Computed values

* Ba2PtSi (Amm2, No. 38): PET-OMat-S (machine-learned potential) polycrystalline shear modulus in the Voigt-Reuss-Hill approximation 10.30 GPa, isotropic Young's modulus in the Voigt–Reuss–Hill (VRH) scheme 28.33 GPa, ν_VRH 0.375, isotropic aggregate VP 2.815 km/s, vt (polycrystal) 1.260 km/s, Debye temperature (elastic) 133.5 K